Simulation summary

[LDA (VWN)] CaPdIn2(001) slab in No. 63, slab thickness = 7.7 Å (remark: doubtful: it includes the strain energy of another functional's geometry): surface energy per unit area = 1.2 J m⁻²
[LDA] SrPdAuSn2(100) slab in No. 129, slab thickness = 7.0 Å (remark: doubtful: it includes the strain energy of another functional's geometry): surface energy per unit area = 1.1 J m⁻²
[HISS] SrNi2P2(100) slab in No. 139, slab thickness = 3.9 Å (remark: doubtful: it includes the strain energy of another functional's geometry): surface energy per unit area = 0.7 J m⁻²
[OFR2] Pd3Au2Al in Cmmm, (010) surface, 18.6 Å film (remark: doubtful: it includes the strain energy of another functional's geometry): surface energy per unit area = 1.6 J m⁻²
[HSE06] RbNaTlBi(11-20) slab in No. 160, slab thickness = 7.9 Å: surface energy per unit area = 0.2 J m⁻²
[r²SCAN] BaIrAs2(001) slab in No. 63, slab thickness = 4.5 Å: surface energy per unit area = 0.6 J m⁻²
[HISS] CdZn2S3(11-20) slab in No. 160, slab thickness = 5.8 Å (remark: doubtful: it includes the strain energy of another functional's geometry): surface energy per unit area = 0.5 J m⁻²
[SevenNet-l3i5 (machine-learned potential)] VRh3Ga2(110) slab in No. 123, slab thickness = 6.0 Å: surface energy per unit area = 1.7 J m⁻²
[optB86b-vdW] calcium hexafluorotitanate(001) slab in No. 225, slab thickness = 16.5 Å (remark: doubtful: it includes the strain energy of another functional's geometry): surface energy per unit area = 0.4 J m⁻²
[PET-OMat-S (machine-learned potential)] Y2InSn2(100) slab in No. 127, slab thickness = 7.7 Å: surface energy per unit area = 0.7 J m⁻²
[r²SCAN] V2Ru(11-20) slab in No. 164, slab thickness = 8.4 Å: surface energy per unit area = 3.0 J m⁻²
[r²SCAN] HgZnTe2(100) slab in No. 31, slab thickness = 8.9 Å: surface energy per unit area = 0.2 J m⁻²